Simulation summary

formula & space group & method & real permittivity ε′ at 633 nm & optical dielectric constant (imaginary part, 633 nm) \\
\hline
Ta4Rh5Ga & Pmmm & DFT-r2SCAN & 1.3 & 25 \\
YPbSn & Cmcm & DFT-r2SCAN & -7.9 & 19 \\
Nb2GaC & R-3m & DFT-r2SCAN & 2.9 & 19 \\
Ba$_{2}$In$_{2}$Bi$_{2}$As & C2/m & r²SCAN+rVV10 & 2.1 & 10 \\